| Crystal | Symmetry | System | Theory | Result |
|---|---|---|---|---|
| ZrGaCN | R3m | - | HSE06 | calculated electronic band gap 1.7 eV |
| Al2BP3 | P3m1 | +3% uniaxial strain along [0001] | WC | cell volume per atom 18 Å^3/atom |